{"compound": "Y2Co2Ge3", "space_group": "Cmcm", "method": "DFT-r2SCAN", "net magnetization [μ_B/atom]": 0.0}